First-principles data

DD-PBE0 on HSE06 geometries run on m-ZrO2, defect pair of Cl substituting for O and Sc substituting for Zr, charge +1, spin 1/2, on the O site with 3 Zr at a mean 2.09 Å, about C1 symmetry, nucleus: Zr with 6 O at 2.03 to 2.28 Å and 1 Cl at 2.54 Å, 4.92 Å from the atom with the most spin (remark: this charge is never the stable one; the isotropic part is numerically unsure by about 3 MHz; the isotropic part lacks core polarization) finished: ⁹¹Zr isotropic hyperfine coupling constant = -9.71 MHz